| Crystal | System | Functional | Remark | Result |
|---|---|---|---|---|
| (101) surface of α-cristobalite SiO2 with 4.9 Q³ silanols/nm² | band of the Si-O stretch of O bonded to Mo and Si (mixed with the Si-O stretch of OH bonded to Si; Mo-O stretch of O bonded to Mo and Si; one mode per cell) at the reacting site after the step O-MoCl4* + N2H4 → O-MoCl3(NHNH2)* + HCl (earlier: MoCl5 binds at O-H and loses Cl as HCl), 1.6 nm² surface cell | GGA-PBEsol | not checked against measurements; the product may have lower forms | infrared band strength per cell for out-of-plane polarisation 420 km/mol |
| β-Si3N4(0001) with 6.0 NH2 and 6.0 NH per nm² | band of the C-C stretch of CH3 bonded to C (mixed with the skeletal bend at C bonded to three C and Hf; one mode per cell) at the reacting site after the step N-H* + Hf(MeCp)2Me(OMe) → N-Hf(MeCp)2(OMe)* + CH4, 1.5 nm² cell | rev-vdW-DF2 | not checked against measurements; the product may have lower forms | infrared band strength per cell for out-of-plane polarisation 0.4 km/mol |
| otherwise H-covered Si(001)-2×1 | band of the bend of GeH bonded to three Si (2 modes per cell) at the reacting site before the step Br* + H* → HBr(g) (at neighbouring atoms of two dimers in one row (Ge-Br and Ge-H)), 2.4 nm² cell | GGA-PBEsol | not checked against measurements; rough, from few k-points | total in-plane IR intensity per cell (both components added) 550 km/mol |
| bare Si0.5Ge0.5(001)-2×1 | band of the Si-H stretch of SiH3 bonded to Si (the lower in wavenumber of 2 such; one mode per cell) at the reacting site after the step Si2H6(g) → Si2H5* + H* (at the two atoms of one dimer (bare Si and bare Si)), 2.5 nm² surface cell | GGA-PBEsol | not checked against measurements; the product may have lower forms; rough, from few k-points | total in-plane IR intensity per cell (both components added) 220 km/mol |